| compound | case | functional | remark | result |
|---|---|---|---|---|
| amorphous HfO2 with 6.7×10¹⁴ OH/cm² | reaction [C6H6N]* + Ru(tmm)(CO)3 → [C6H6N]Ru(tmm)(CO)2* + CO (Ru(tmm)(CO)3 = tricarbonyl(trimethylenemethane)ruthenium) at a full inhibitor layer of aniline (bound by aniline + OH* → C6H6N* + H2O; 4.2 per nm²), in-plane cell area 1.19 nm² | optB88-vdW//r²SCAN+rVV10 | not checked against measurements; from a constrained structure, not a true saddle; one patch of a glass that a learned potential made | transition-state energy referenced to the reactants at infinite separation 3.55 eV; transition-state energy relative to the adsorbed state 4.18 eV |
| bare Ru(0001) | reaction [C4H9S]* + MoCl5 → Cl* + [C4H9S]MoCl4 at a full inhibitor layer of butanethiol (bound by BuSH → C4H9S* + ½ H2; 5.7 per nm²), less one molecule per cell,, 1.57 nm² cell | r²SCAN+rVV10 | not checked against measurements; from a constrained structure, not a true saddle; the top may be a constrained point on the way into the layer | transition-state energy referenced to the reactants at infinite separation -1.66 eV |
| bare Co(0001) | reaction Hf(NMe2)4 → Hf(NMe2)3* + NMe2* (Hf(NMe2)4 = tetrakis(dimethylamido)hafnium) at a full inhibitor layer of butanethiol (bound by BuSH → C4H9S* + ½ H2; 6.1 per nm²), 1.47 nm² cell | rev-vdW-DF2//r²SCAN+rVV10 | not checked against measurements; a structure isn't fully relaxed; a surface atom is drawn up, over an unknown barrier; an inhibitor lifts off the surface, over an unknown barrier; from a constrained structure, not a true saddle; includes a rearrangement of the surface; the inhibitors move aside, over an unknown barrier | transition-state energy referenced to the reactants at infinite separation 4.18 eV; transition-state energy relative to the adsorbed state 4.60 eV |
| SiO2 with an amorphous structure | reaction Si-O + HBr → Si-Br + H-O of one molecule with one Si-O bond, minimum over the sampled bonds of this type | rev-vdW-DF2 on r²SCAN+rVV10 geometries | barely checked against measurements; a learned potential made the glass; probably about 0.2 eV too low, to judge by coupled cluster on molecules | reaction barrier measured from the free molecule and the empty glass 0.59 eV |
| clean (100) surface of TiN | reaction Ru(tmm)(CO)3 → Ru(tmm)(CO)2* + CO* (Ru(tmm)(CO)3 = tricarbonyl(trimethylenemethane)ruthenium) at a full inhibitor layer of butanal (bound by butanal → C4H7O* + ½ H2; 5.6 per nm²), in-plane cell area 1.78 nm² | rev-vdW-DF2//r²SCAN+rVV10 | not checked against measurements; a higher saddle may lie on the way; from a constrained structure, not a true saddle; the inhibitors move aside, over an unknown barrier | transition-state energy referenced to the reactants at infinite separation 2.27 eV; increase in TS energy caused by the inhibitor, relative to the uninhibited surface, each at its best site 2.57 eV |
| amorphous Al2O3 with 7.2×10¹⁴ OH/cm² | reaction [C2H3O2]* + Ru(EtCp)2 → EtCp* + [C2H3O2]Ru(EtCp)* (Ru(EtCp)2 = bis(ethylcyclopentadienyl)ruthenium) at a full inhibitor layer of acetic acid (bound by AcOH + OH* → C2H3O2* + H2O; 5.4 per nm²), less one molecule per cell,, in-plane cell area 1.11 nm² | HSE06-D3(BJ)//r²SCAN+rVV10 | not checked against measurements; from a constrained structure, not a true saddle; one patch of a glass that a learned potential made; the reference layer relaxed to a lower form; the slab has a lower form | transition-state energy referenced to the reactants at infinite separation 3.60 eV; transition-state energy relative to the adsorbed state 4.54 eV |
| bare Cu(111) | reaction [C6H5S]* + Ru(EtCp)2 → EtCp* + [C6H5S]Ru(EtCp) (Ru(EtCp)2 = bis(ethylcyclopentadienyl)ruthenium) at a full inhibitor layer of benzenethiol (bound by PhSH → C6H5S* + ½ H2; 5.4 per nm²), less one molecule per cell,, 1.48 nm² cell | r²SCAN+rVV10 | not checked against measurements; a higher saddle may lie on the way; an inhibitor lifts off the surface, over an unknown barrier; from a constrained structure, not a true saddle | transition-state energy referenced to the reactants at infinite separation 2.69 eV; transition-state energy relative to the adsorbed state 3.30 eV |
| Si3N4 with an amorphous structure | reaction Si-N + HF → Si-F + H-N of one molecule with one Si-N bond, for one 1.66 Å Si–N bond chosen for its low-energy transition state, attacked Si coordinated by 4 N, leaving N by 3 Si, Si–N–Si angles 113° and 121° to that bond | rev-vdW-DF2 on r²SCAN+rVV10 geometries | barely checked against measurements; a learned potential made the glass; probably about 0.2 eV too low, to judge by coupled cluster on molecules; the attacked bond doesn't fully break | reaction barrier measured from the free molecule and the empty glass -0.23 eV; E_act with respect to the molecule's most favorable state next to the bond 0.28 eV |